First-principles data

## AgCaTe3Y [Cmcm]
DFT-PBEsol results
formation energy: -1.15 eV per atom

## Ga2In4Se3Te3 [Cm]
r2SCAN+rVV10 results
formation energy: -0.51 eV per atom

## HfNiRhSn [F-43m]
OFR2 results
remark: doubtful: it includes the strain energy of another functional's geometry
formation energy: -0.60 eV per atom

## Al7Ti3 [C2/m]
r2SCAN+rVV10 results
remark: doubtful: it includes the strain energy of another functional's geometry
formation energy: -0.45 eV per atom

## BiSbTe3 [R3m]
r2SCAN+D4 results
remark: doubtful: it includes the strain energy of another functional's geometry
formation energy: -0.20 eV per atom

## Cr2PdTe6 [P-31m]
MS-B86bl results
remark: doubtful: it includes the strain energy of another functional's geometry
formation energy: -0.30 eV per atom

## CdIn7Sn [Fmm2]
DFT-PBEsol results
formation energy: 0.01 eV per atom

## La5O12Ta2 [C2/m]
DFT-HSE06 results
remark: doubtful: it includes the strain energy of another functional's geometry
formation energy: -3.46 eV per atom